Simulation summary

LiAm(CO<sub>3</sub>)<sub>2</sub> [C2/c]
functional: r²SCAN
energy above the convex hull: 0.0 meV per atom
cohesive energy: 5.78 eV per atom
ρ<sub>calc</sub>: 5.66 g cm⁻³
formation energy per atom including spin-orbit coupling: -2.177 eV per atom